Calculated properties

compound & case & theory & result \\
\hline
8H-silicon carbide & substitutional P impurity at the C site ($\mathrm{P_{C}}$) (site 2 of 4), P doping level: 3.12% & r2SCAN & a 3.097 Å; c lattice constant 20.27 Å; average bond length at the dopant site (4 nearest neighbors) 2.147 Å; relative change in volume per atom 1.867 % \\
Ge3Bi3SbAs2Se12 & sheet & r2SCAN & avg. NN distance r$_{NN}$ 2.677 Å; vertical distance between the top and bottom atoms 10.71 Å; a 6.886 Å; average distance from Sb to its 6 nearest neighbors 2.938 Å; average distance from As to its 6 nearest neighbors 2.795 Å \\